{"formula": "tetragonal ordered Ge0.5Si0.5O2", "sg": "I-4m2, tetragonal", "case": "in the SnSiO4 lattice", "xc": "DFT-PBEsol", "⟨d_NN⟩ [Å]": 1.875, "average Ge-site bond length (6 nearest neighbors) [Å]": 1.965}
{"formula": "monoclinic ordered NiGe0.25Si0.75", "sg": "P21/m, monoclinic", "case": "in the Pt4GeSi3 lattice", "xc": "DFT-PBEsol", "⟨d_NN⟩ [Å]": 2.397, "average Ni-site bond length (10 nearest neighbors) [Å]": 2.686}
{"formula": "monoclinic Th2N2BrCl", "sg": "P21/m, monoclinic", "case": "+3% biaxial strain in (001), no Poisson relaxation", "xc": "DFT (r2SCAN)", "⟨d_NN⟩ [Å]": 2.662, "shortest Br–X distance (X in the first shell) [Å]": 3.366, "maximum distance from Br to its first-shell neighbors [Å]": 4.218}
{"formula": "tetragonal ordered InP0.5As0.5", "sg": "P-4m2, tetragonal", "case": "applied [110]–[001] shear of +3.6%", "xc": "DFT-PBEsol", "⟨d_NN⟩ [Å]": 2.563, "shortest In–X distance (X in the first shell) [Å]": 2.550, "maximum distance from In to its first-shell neighbors [Å]": 2.626}
{"formula": "4H-SiC", "case": "-3.6% biaxial strain in (0001), no Poisson relaxation", "xc": "DFT-PBEsol", "⟨d_NN⟩ [Å]": 1.834, "shortest Si–X distance (X in the first shell) [Å]": 1.833, "maximum distance from Si to its first-shell neighbors [Å]": 1.870}
{"formula": "hexagonal Ti2SiPb", "sg": "P-6m2, hexagonal", "case": "-1.5% biaxial strain in (0001), no Poisson relaxation", "xc": "DFT-PBEsol", "⟨d_NN⟩ [Å]": 2.597, "shortest Ti–X distance (X in the first shell) [Å]": 2.483, "maximum distance from Ti to its first-shell neighbors [Å]": 2.483}
{"formula": "rhombohedral FePO3", "sg": "R3m, rhombohedral", "case": "-1.5% biaxial strain in (0001), no Poisson relaxation", "xc": "DFT-PBEsol", "⟨d_NN⟩ [Å]": 1.700, "shortest Fe–X distance (X in the first shell) [Å]": 1.882, "maximum distance from Fe to its first-shell neighbors [Å]": 1.882}
{"formula": "trigonal K2TiF6", "sg": "P-3m1, trigonal", "case": "applied [11-20]–[1-100] shear of +4.5%", "xc": "DFT-PBEsol", "⟨d_NN⟩ [Å]": 2.073, "shortest Ti–X distance (X in the first shell) [Å]": 1.868, "maximum distance from Ti to its first-shell neighbors [Å]": 1.877}